Simulation summary

formula & symmetry & system & functional & remark & energy of formation [eV] \\
\hline
CaCu6Sb4 & P3 & neutral Cu vacancy (10-fold site), 33-atom cell, from the pure elements & r2SCAN & - & 0.18 \\
MgCdZnSe$_3$ & Cm, #8 & neutral Se-site vacancy (next to 2 Cd, 1 Mg and 1 Zn), 36-atom cell, from the pure elements & PBEsol & - & 2.82 \\
Y$_6$As$_5$Bi & C2/m, #12 & neutral interstitial H, 36-atom cell, from the pure elements & MS-B86bl & doubtful: it includes the strain energy of another functional's geometry & 1.14 \\
Pt$_{12}$AgZn$_3$ & P4/mmm, #123 & neutral Ag on the Pt site (site 3 of 5), 32-atom cell, from the pure elements & r2SCAN & - & 0.53 \\
Ni3Cu3S8 & R-3m & neutral Ni vacancy, 28-atom cell, from the pure elements & PBEsol & - & 2.89 \\
Ga$_8$P$_5$As$_3$ & R3m, #160 & neutral Ga on the P site (site 2 of 5), 48-atom cell, from the pure elements & HSE06 & doubtful: it includes the strain energy of another functional's geometry & 3.11 \\
FrTl$_2$F$_7$ & Cmmm, #65 & neutral native F interstitial, 30-atom cell, from the pure elements & r2SCAN & - & 0.73 \\
Na4NpO5 & I4/m & neutral Np-on-Na antisite, 30-atom cell, from the pure elements & MACE-MPA-0 (machine-learned potential) & - & -1.57 \\
Cu$_8$Sn & I4/mmm, #139 & neutral Sn on the Cu site (next to 10 Cu and 2 Sn), 27-atom cell, Cu-rich & MACE-MPA-0 (machine-learned potential) & - & 0.79 \\
Y$_5$Co$_2$Cu & Fmmm, #69 & neutral Cu on the Co site, 32-atom cell, from the pure elements & LDA & doubtful: it includes the strain energy of another functional's geometry & 0.04 \\
PdAl$_6$Ge$_2$ & P31m, #157 & neutral Al-site vacancy (12-fold site), 27-atom cell, from the pure elements & optB88-vdW & doubtful: it includes the strain energy of another functional's geometry & -0.16 \\
TaNb4Mo5 & P4/mmm & neutral Nb-on-Ta antisite, 40-atom cell, from the pure elements & r2SCAN+SOC & - & 0.15 \\
ThFe$_4$P$_{12}$ & Im$\bar{3}$, #204 & neutral P-site vacancy, 34-atom cell, from the pure elements & r2SCAN & - & 3.84 \\
LiBeAs & P6$_3$mc, #186 & neutral Be on the Li site, 72-atom cell, from the pure elements & r2SCAN & - & 3.14 \\
Ni$_2$H & P$\bar{3}$m1, #164 & neutral Ni-site vacancy, 27-atom cell, Ni-rich & AM05 & doubtful: it includes the strain energy of another functional's geometry & 1.56 \\
Ti2RuZn & P4/mmm & neutral Ti-on-Ru antisite, 32-atom cell, from the pure elements & r2SCAN & - & 2.01 \\
TiCoPtAl & R3m, #160 & neutral Pt on the Co site, 32-atom cell, from the pure elements & r2SCAN & - & -0.04 \\
In6Ga2P3As5 & P1 & neutral Ga-on-P antisite (next to 2 Ga and 2 In), 32-atom cell, from the pure elements & r2SCAN+D4 & - & 2.12 \\
TiCoAl$_4$ & Amm2, #38 & neutral interstitial C, 36-atom cell, from the pure elements & PBEsol & - & 1.07 \\
Sc4As3Se & Cmmm & neutral As vacancy (site 1 of 2), 32-atom cell, from the pure elements & PBEsol & - & 3.41 \\
ZnGa$_3$Al$_{12}$ & P4/mmm, #123 & neutral interstitial N, 32-atom cell, from the pure elements & r2SCAN & - & -0.53 \\
cubic K2 O6 Ru1 Sc1 & Fm3̄m, #225 & neutral antisite scandium on the potassium sublattice (ScK), 40-atom supercell, referenced to the pure elements & mBEEF & doubtful: it includes the strain energy of another functional's geometry & -4.71 \\
AgCu$_2$GaS$_4$ & Pmn2$_1$, #31 & neutral Ag on the Ga site, 32-atom cell, from the pure elements & PBEsol & - & 2.43 \\
CuSnBiSe$_3$ & P2$_1$/m, #11 & neutral Sn-site vacancy, 24-atom cell, from the pure elements & HSE06 & doubtful: it includes the strain energy of another functional's geometry & 0.93 \\
Y$_3$ZrIr$_8$ & Cm, #8 & neutral Y-site vacancy (next to 12 Ir, 1 Y and 3 Zr), 36-atom cell, from the pure elements & HSE06 & doubtful: it includes the strain energy of another functional's geometry & 3.61 \\
CoAl$_6$Si$_2$ & P31m, #157 & neutral Si-site vacancy, 27-atom cell, from the pure elements & vdW-DF2 & doubtful: it includes the strain energy of another functional's geometry & 0.34 \\
MgCdZn$_4$S$_6$ & R3, #146 & neutral S-site vacancy (next to 1 Cd, 1 Mg and 2 Zn), 48-atom cell, from the pure elements & HSE06 & doubtful: it includes the strain energy of another functional's geometry & 3.13 \\
Y$_2$Co$_3$Ge & P6$_3$/mmc, #194 & neutral Y-site vacancy, 36-atom cell, from the pure elements & r2SCAN+rVV10 & doubtful: the cells may be in different spin or electronic states, so their differences needn't come from the stated change & -1.35 \\
Ca$_4$Au$_5$In & P4/mmm, #123 & neutral In-site vacancy, 40-atom cell, from the pure elements & optPBE-vdW & doubtful: it includes the strain energy of another functional's geometry & 0.44 \\
LuNi$_4$Cd & F$\bar{4}$3m, #216 & neutral Lu-site vacancy, 24-atom cell, from the pure elements & SevenNet-0 (machine-learned potential) & - & 3.50 \\
La$_2$AlSi & Pmc2$_1$, #26 & neutral Al on the La site (7-fold site), 32-atom cell, from the pure elements & LDA & doubtful: it includes the strain energy of another functional's geometry & 2.12 \\
V$_6$CrGe & Pm$\bar{3}$, #200 & neutral vanadium-site vacancy, 32-atom cell, from the pure elements & PET-OMat-S (machine-learned potential) & - & 2.80 \\